Computed values

N on O's site in amorphous InGaZnO4 of low density (5.24 g/cm³), mean over sites
functional: HISS
remark: a learned potential made the glass; not checked against measurements, and a related check on crystals missed
transition level below conduction band (+1/-1): 1.47 eV
transition level above valence band (+1/-1): 1.94 eV